DFT results

Q: What does BLYP give for the (110) surface of WFe2Al (P4/mmm) (4.0 Å film) (remark: doubtful)?
A: The work function is 3.89 eV.